Simulation summary

crystal; symmetry; case; functional; volume per atom [Å³ per atom]
orthorhombic AuPtRuV; #47; +3% (100) biaxial strain; rev-vdW-DF2; 15.2
tetragonal SrLiN; #131; -; PET-MAD-S 1.6 (machine-learned potential); 18.0
tetragonal AlCuRu2; #123; -; LAK; 13.3
cubic AlZnCuNi; #216; -; PET-OMat-S (machine-learned potential); 12.5
rhombohedral ordered Cd0.4Zn0.6O; #166; -; PET-MAD-S 1.6 (machine-learned potential); 11.0
orthorhombic Ni2IrCoW2Si6; #42; -; SG4; 14.2
orthorhombic ordered Zr0.5Ti0.5CoSi; #74; -; PBEsol; 13.9
SnSiC; P-3m1; -1.5% uniaxial strain along [1-100]; r²SCAN; 17.7